First-principles data

We ran ωB97M-V/SMD//B3LYP-D4 with no outer waters on [Cu(NO3)(OH)]⁻(aq) (linear, singlet, ligand bound by 1 O; ligand, in any protonation state: nitrate) and found that its Cu–O(ligand) Wiberg bond index is 0.21 and its WBI(Cu–OH) is 0.31.
When [Cu(HO2)(H2O)4]⁺ dissolved in water (square pyramidal, doublet, ligand bound by 1 O, protonated at O; ligand, in any protonation state: peroxide) is calculated with ωB97M-V/SMD//B3LYP-D4 with no outer waters, the Cu–O(ligand) Wiberg bond index is 0.38, the lowest Cu–H2O bond order (Wiberg) is 0.08 and the maximum copper–water bond order (Wiberg) is 0.16.
We ran ωB97M-V/SMD//B3LYP-D4 with no outer waters on [Cu(CO3)(H2O)2]⁻(aq) (T-shaped, singlet, ligand bound by 1 O; ligand, in any protonation state: carbonate) and found that its Cu–O(ligand) Wiberg bond index is 0.26, its lowest Cu–H2O bond order (Wiberg) is 0.04 and its maximum copper–water bond order (Wiberg) is 0.17.